Computed values

BaRh₂GaAs [I4mm] by SevenNet-0 (machine-learned potential) -> arithmetic mean of the Voigt and Reuss shear moduli 18.40 GPa, VRH-averaged elastic modulus E 49.46 GPa, C11 98.65 GPa, C12 49.91 GPa, C13 46.78 GPa, C33 46.77 GPa
KMoPO₅Cl [P4/nmm], (100) face, 6.4 Å film by DFT (LDA) -> CBM depth below vacuum 4.25 eV
Sr₄N₂HBr [R-3m] by DFT-PBEsol -> computed widest DOS gap near the Fermi level EF 1.896 eV, computed ε(lowest unoccupied) − ε(highest occupied) 1.896 eV
ScNiSn, (100) slab, about 10 Å thick, with Ge for the outermost Sn by DFT-r2SCAN -> work function φ 4.37 eV
TaMn2Si [Fm-3m], neutral Si vacancy, 32-atom cell, from the pure elements by MACE-MPA-0 (machine-learned potential) -> energy of formation 4.98 eV
Sc₃GeTe₂ [Fddd], (001) face, 12.0 Å film by DFT-PBEsol -> work function φ 3.80 eV
Ti3PtSe6 [R-3], neutral Se vacancy, 30-atom cell, from the pure elements by DFT-HSE06 (remark: doubtful: it includes the strain energy of another functional's geometry) -> energy of formation 2.41 eV
Ba₂MgF₆ [P-3m1], (10-10) face, 14.9 Å film by optB88-vdW -> computed Eg 4.98 eV
Fe₅Co₃B₈ [Pm], neutral boron vacancy (site 6 of 8), 32-atom cell, from the pure elements by DFT-r2SCAN -> energy of formation 0.98 eV
LaYP2 [R-3m], neutral La vacancy, 28-atom cell by SG4 -> N(E) within ~0.4 eV of EF 0.439 states/eV per atom
InGaAl₂P₄ [I-42m], (100) face, 8.4 Å film by DFT-r2SCAN -> γ_surf 1.25 J m-2
NiAs-type titanium(II) sulfide, (11-20) face, 11.2 Å film by DFT-HSE06 -> work function φ 3.60 eV